Calculated properties

formula & theory & specific resistance [fΩ m²] \\
\hline
Σ11(113) GB in Rh with substitutional Si at the compressed site & r2SCAN (our DFT code, on a learned potential's structure) & 0.74 \\
a (10-13) grain boundary in Ru with C in hole 1 and C in hole 3 & r2SCAN (CP2K, on a learned potential's structure, mesh ang: 28, transmission mesh ang: 130) & 0.621 \\
Σ5(210) GB of Cu with the loose-site Cu atom replaced by S & r2SCAN (our DFT code, on a learned potential's structure, cutoff ev: 550, lead ang: 30, mesh ang: 28, transmission mesh ang: 130) & 0.854 \\
Rh Σ5(210) grain boundary with F at interstitial site 1 & r2SCAN (CP2K, on a learned potential's structure, mesh ang: 28, transmission mesh ang: 130) & 0.47 \\